DFT results

Crystal & Symmetry & Method & Remark & Result \\
\hline
Cu$_{2}$ZnSiSe$_{2}$S$_{2}$ & C2 & DFT-HSE06 & - & electron mass in HSE06, in the heaviest direction 0.24 mₑ; least vertical distance from the electrons' band to the next, near its edge, in HSE06 0.45 eV; assured density-of-states mass of the electrons in HSE06 0.21 mₑ; least vertical distance from the electrons' band to the next, near its edge, in HSE06, up to 5 eV 0.45 eV \\
MgMoN$_{2}$ & P6$_{3}$/mmc & DFT-HSE06 & or more & electron mass in HSE06, in the heaviest direction 50 mₑ \\